Formula	Symmetry	System	Method	Result
Cs3Rb3TeSe5	P31m	1 + 1 superlattice	LDA	largest normal-mode wavenumber at the simulation cell's Brillouin-zone center 230.7 cm^-1; median of the energy distribution of optical transitions 5.073 eV
USbAsO6	Cm	periodic 1/1 multilayer	MACE-MPA-0+D3(BJ) (machine-learned potential)	largest normal-mode wavenumber at the simulation cell's Brillouin-zone center 813.5 cm^-1
In4Sb	P-3m1	-	MACE-MPA-0 (machine-learned potential)	largest normal-mode wavenumber at the simulation cell's Brillouin-zone center 82.97 cm^-1
nickel digermanide (NiGe2)	Fm-3m	-	HSE	largest normal-mode wavenumber at the simulation cell's Brillouin-zone center 207.9 cm^-1; isotropic Poisson ratio (VRH) 0.364; longitudinal wave speed c_L in a polycrystal 4.778 km/s; S-wave velocity of the polycrystalline material 2.206 km/s; θ_D^el 298.2 K